First-principles data

- In3Ti2S8 [Imm2], (101) surface: r²SCAN surface energy 0.25 J/m²